Simulation summary

| Compound | System | Theory | Remark | Result |
|---|---|---|---|---|
| isolated neutral Ge–Rh atom pair | lowest electronic state found, relative to the separate atoms | scalar-relativistic MP2 | not checked against measurements; far from CCSD(T), as second order isn't enough | two-body interaction energy at 1.5 Å separation 8.820 eV; two-body interaction energy at 1.6 Å separation 2.962 eV; two-body interaction energy at 1.8 Å separation -2.999 eV; two-body interaction energy at 2 Å separation -5.221 eV |
| the second transition state in the aqueous cleavage of the Si-Si bond of SiH2(OH)-SiH2PH2 (a cluster model of phosphorus-doped silicon) by OH⁻ | 3 further explicit waters, etchant at 1 mol/L, associative path; at this point: Si-Si breaks | ωB97M-V/SMD//B3LYP-D4 | - | bond order (Wiberg) of the Si–Si linkage to the departing fragment 0.56; central Si atomic charge (IAO) 1.14 e; leaving-silicon IAO charge 0.02 e |